Calculated properties

Crystal  Case  Method  Defect bond length d_Li-Zn from a single-k-point calculation in the 64-site supercell [angstrom]
silicon  Li_i–Zn_Si center, charge 0, nearly C3v symmetry  RPBE at r²SCAN's lattice  2.384